Simulation summary

At the r²SCAN level, the (130) surface of LuAlO3 (Imma) (ending in half a plane of LuO over O, from the bulk band edges) shows an electron affinity χ of 1.18 eV.
According to HSE, the AlVSbO6 (1 0 0) surface (No. 102) (terminated by 3 O over AlVSb, from the bulk band edges) has an electron affinity χ of 5.54 eV.
According to HSE, the (010) surface of Ba2Cd2Sb3 (C2/m) (ending in Ba2Cd2Sb3 over Ba2Cd2Sb3, from the bulk band edges) has an electron affinity χ of 3.09 eV.
According to r²SCAN, the Ag2BeSnS4 (1 0 0) surface (No. 82) (terminated by S over S, from the bulk band edges) has an electron affinity χ of 5.36 eV.
At the HSE level, the MgCo2S4 (1 1 0) surface (No. 227) (terminated by S over Co, from the bulk band edges) shows an electron affinity χ of 5.08 eV.
According to r²SCAN, the (100) surface of LiSbF4 (P213) (ending in F over F, Sb and Li, from the bulk band edges) has an electron affinity χ of 1.71 eV.
At the r²SCAN level, the Mg3Ta2O8 (1 1 0) surface (No. 15) (terminated by 2 O over Mg, from the bulk band edges) shows an electron affinity χ of 2.39 eV.
At the HSE level, the CuBSeS (2 0 -1) surface (No. 9) (terminated by Se over B, from the bulk band edges) shows an electron affinity χ of 3.14 eV.
According to r²SCAN, the CaSeO4 (1 1 0) surface (No. 64) (terminated by O over O and CaSe, from the bulk band edges) has an electron affinity χ of 3.70 eV.
According to HSE, the (010) surface of Y2WO6 (P212121) (ending in half a plane of Y over 4 O, 3 O, YO, Y, 3 O, W2O, W2O, 3 O, Y, YO, 3 O, 4 O, 4 Y and 4 O, from the bulk band edges) has an electron affinity χ of 1.96 eV.
According to r2SCAN+rVV10, the (110) surface of C8H8DyNO9 (P-1) (ending in O over 3 H, from the bulk band edges) (remark: 4f levels left out) has an electron affinity χ of 3.33 eV.
According to HSE, the (100) surface of Ge2TeSe (Pmc21) (ending in half a plane of GeTe over GeSe, from the bulk band edges) has an electron affinity χ of 4.12 eV.